{"compound": "a shorted capacitor of polar (Pca21) Hf0.5Zr0.5O2 (001) between Ti-ended TiN(111) electrodes", "system": "8 cation planes thick, ordered alloy, rock-salt TiN strained to fit the film, abrupt single-domain model, polarization counted from cubic fluorite, with 1/2 O added and 1/2 H added for each outermost cation at its top interface, polarized away from the top interface, at the interface that the polarization points away from", "method": "r2SCAN+rVV10", "remark": "not checked against measurements; the film became distorted at an interface", "areal density of contacts from the film's H to the electrode's Ti [per nm²]": 5.0, "shortest length of contacts from the film's H to the electrode's Ti [Å]": 1.84, "mean length of contacts from the film's H to the electrode's Ti [Å]": 1.92, "areal density of contacts from the film's O to the electrode's Ti [per nm²]": 34.1, "shortest length of contacts from the film's O to the electrode's Ti [Å]": 1.98, "mean length of contacts from the film's O to the electrode's Ti [Å]": 2.18}